Calculated properties

AgInSeTe (Pna2<sub>1</sub>, #33), temperature: 300 | Boltzmann equation in PET-MAD, on a structure that the potential relaxed and DFT didn't | coherence (tunnelling) conductivity normalised to total κ<sub>L</sub> at 300 K (BTE, MLIP force constants) 8.99 % | τ<sub>4ph</sub>⁻¹/τ<sub>tot</sub>⁻¹ for heat-carrying phonons at T = 300 K (machine-learned potential, Boltzmann equation) 25.4 % | mean free path above which phonons carry half of the heat at 300 K (Boltzmann transport, machine-learned potential) 69.1 nm | lattice thermal conductivity along the a axis at 300 K from the Boltzmann transport equation with a machine learning interatomic potential 1.03 W/mK | κ<sub>lat</sub> along the b axis at 300 K from the phonon Boltzmann equation with a machine-learned potential 1.01 W/mK | c-axis κ<sub>lat</sub> at 300 K from Boltzmann transport with a machine-learned force field 1.22 W/mK
BiSbZn (P4<sub>1</sub>2<sub>1</sub>2, #92) | r2SCAN meta-GGA | rigidity modulus 19 GPa | tensile modulus 50 GPa
BiNb<sub>2</sub>V (P4<sub>2</sub>/mmc, #131), gap: HSE06 | Meep, on r²SCAN | mask-induced best-focus difference between two pitches 7.0 nm | image contrast of the mask's dense lines 94.2 %
BaNb3S6 (P-62m) | r2SCAN meta-GGA | ρ<sub>calc</sub> 4.30 g/cm3 | energy relative to competing phases -74 meV per atom | cohesive energy (E<sub>coh</sub>) 5.52 eV atom⁻¹ | D(E<sub>F</sub>) 0.37 per eV per atom
HoNbO<sub>3</sub> (Pma2, #28) | r²SCAN+U (remark: 4f moments left out) | total magnetic moment per atom 0.0 μ_B/atom
B<sub>2</sub>N<sub>2</sub>Zr<sub>3</sub> (P-6m2, #187), (20-23) surface plane | r2SCAN meta-GGA | surface energy per unit area 2.5 J/m2
TlCuHfTe3 (Cmcm) | HSE06 hybrid DFT | computed electronic band gap 0.5 eV
BiInS<sub>2</sub> (P6<sub>3</sub>/mmc, #194) | optB86b-vdW | ρ<sub>calc</sub> 6.18 g/cm3 | energy relative to competing phases 64 meV per atom | D(E<sub>F</sub>) 0.01 per eV per atom
Ac<sub>5</sub>GePb<sub>3</sub> (P6<sub>3</sub>/mcm, #193) | r2SCAN meta-GGA | computed electronic band gap 0.0 eV
Lu4In2O9 (P-3c1) | HSE06 hybrid DFT | computed electronic band gap 4.3 eV
HfZr2N4 (Imma) | r2SCAN meta-GGA | compression modulus 220 GPa
AsInMg<sub>3</sub>Se<sub>4</sub>Zn (R3m, #160) | r2SCAN meta-GGA | ρ<sub>calc</sub> 4.09 g/cm3 | energy relative to competing phases 28 meV per atom | cohesive energy (E<sub>coh</sub>) 3.30 eV atom⁻¹